{"compound": "ScMg2Rh2", "space_group": "Cmmm", "method": "DFT-r2SCAN", "C_abs/V of a small sphere in water (400–700 nm) [μm²/μm³]": 25, "C_abs/V of a small sphere in water (700–1350 nm) [μm²/μm³]": 4.4}
{"compound": "ScAlB4", "space_group": "Pbam", "method": "DFT-r2SCAN", "C_abs/V of a small sphere in water (400–700 nm) [μm²/μm³]": 16, "C_abs/V of a small sphere in water (700–1350 nm) [μm²/μm³]": 5.8}
{"compound": "CsCePdS3", "space_group": "P21/m", "method": "r2SCAN+rVV10", "C_abs/V of a small sphere in water (400–700 nm) [μm²/μm³]": 11, "C_abs/V of a small sphere in water (700–1350 nm) [μm²/μm³]": 5.2}
{"compound": "Ga3Ni4Hf", "space_group": "P4/mmm", "method": "DFT-r2SCAN", "C_abs/V of a small sphere in water (400–700 nm) [μm²/μm³]": 15, "C_abs/V of a small sphere in water (700–1350 nm) [μm²/μm³]": 7.3}